When a Sn-on-Nb substitution (Sn(Nb)) in ferroelectric lithium niobate is calculated with r²SCAN with HSE06 band edges (remark: further charges may be stable), the number of unpaired electrons (q = +3) is 0.00, the number of unpaired electrons (q = 0) is 1 and the number of unpaired electrons (q = -1) is 0.00. We ran r2SCAN on the (111) face of orthorhombic WMo2 [Fmmm] (top layer Mo, then W) and found that its WF is 4.26 eV. We ran r2SCAN on the (Ge_Te + Te_Ge) defect complex in hexagonal Sc2GeTe [P63/mmc] (charge: 0) and found that its E_f (close antisite pair) is 0.98 eV. When the (10-1) face of monoclinic Ba2ZnAsN [P21/m] (top layer As, then Ba, from the bulk band edges) is calculated with HSE06, the electron affinity is 1.97 eV. We ran r²SCAN with HSE06 band edges on N vacancy in Zn2GeSiN4 [I-4] and found that its number of unpaired electrons (q = +3) is 0.00, its number of unpaired electrons (q = +2) is 1, its number of unpaired electrons (q = +1) is 0.00, its number of unpaired electrons (q = 0) is 1 and its number of unpaired electrons (q = -1) is 0.00. We ran r2SCAN on the (01-12) face of rhombohedral barium hexafluorosilicate [R-3m] (top layer a half-occupied layer of F, then 2 F and BaSi) and found that its calculated forbidden gap width at the crystal surface is 7.22 eV. We ran HSE06 on a N-on-S substitution (N(S)) in rhombohedral CdIn4As4S [R3m] and found that its (0/−1) acceptor level above the valence band is 0.04 eV and its (0/−1) acceptor level below the conduction band is 0.44 eV. We ran r²SCAN with HSE06 band edges on a Sb monovacancy (V(Sb)) in monoclinic Bi2CuSbO6 [P21/c] (remark: further charges may be stable) and found that its (−4/−5) transition level above the valence band is 1.54 eV and its (−4/−5) transition level below the conduction band is 1.34 eV.